First-principles data

Crystal & Functional & Remark & Result \\
\hline
film of rhombohedral IrF3(01-12) on monoclinic BiVO4(010) & r2SCAN+rVV10 & - & work per unit area to separate the interface into two free surfaces 1.75 J m-2; shortest distance across the interface 1.99 Å; interfacial dipole shift 1.75 eV \\
film of trigonal Co2AlSi2(01-11) on cubic Na2S(111), fit 2 & r2SCAN+rVV10 & this method failed a lab check: work of separation & work per unit area to separate the interface into two free surfaces 0.446 J m-2 \\